Calculated properties

GW (G0W0@r2SCAN) gives CdZn3O4 (P3m1, #156) a Z(VBM) of 0.72 and a spectral weight of the quasiparticle peak at the CBM of 0.79. r2SCAN+U predicts that Sr2CoSi2O7 (P-421m) has a VB1–VB2 splitting in the spin channel of the VBM of 0.32 eV. r²SCAN predicts that LaZr2Pd9 (P4/mmm, #123) has a volume of 16.8 Å³ per atom. r2SCAN shifted to the HSE06 gap + spin-orbit coupling predicts that CdSbAt (P2_1/m, #11) has a theoretical E_onset − Eg of 0.00 eV, a photon energy at which the direct absorption coefficient reaches 10 μm⁻¹ of 1.84 eV, a direct contribution to the absorption coefficient at 589 nm of 11 per μm and an ideal solar cell efficiency η (thickness L = 0.5 μm, direct absorption) of 14.6 %. r²SCAN gives Au3Zn4 (R-3m, #166) a Bader partial charge averaged over Au sites of -0.76 e and a Bader partial charge averaged over Zn sites of 0.57 e. HSE06 predicts that C20H32CoN10O8 (P-1, #2) has a theoretical energy gap of 4.57 eV. r²SCAN gives Ti6IrGa3 (P2_1/m, #11) a density of states at the Fermi energy including spin-orbit interaction of 0.53 per eV per atom. r2SCAN+rVV10 predicts that K2NaCdBr5 (Cmc2_1, #36) has a m*h,∥c of 3.1 mₑ, a hole effective mass along the a axis of 9.4 mₑ and a b-axis hole mass mh,b of 44 mₑ. r²SCAN predicts that V7Ga3H2 (Cmmm, #65) has a free-carrier plasma frequency of 2.85 eV, a root-mean-square Fermi velocity of 2.74 ×10⁵ m/s, a ρ·λ of 17.5 ×10⁻¹⁶ Ω m², a ħω_p,min of 2.36 eV, a largest intraband plasma frequency of 3.21 eV and a ρλ along the most favorable axis of 14.5 ×10⁻¹⁶ Ω m². r²SCAN predicts that Pt2TaAl (P4/mmm, #123) has a Pt 5d partial density of states at the Fermi level per eV per Pt atom of 0.44, a Ta 5d partial density of states at the Fermi level per eV per Ta atom of 0.89 and an Al 3p partial density of states at the Fermi level per eV per Al atom of 0.25. HSE06 predicts that Na2Pb2O3 (C2/m) has a theoretical energy gap of 2.30 eV. r²SCAN gives NaPrP2S6 (P2_1/c, #14) (remark: 4f levels left out) a theoretical energy gap of 3.19 eV.